Experiment gives unstrained GeO2 (rutile, P42/mnm) a band gap of 4.68 eV. Calculations on tetragonal germania ((001) plane strained biaxially by -1.5%) with HSE03 yield a calculated band gap of 3.49 eV.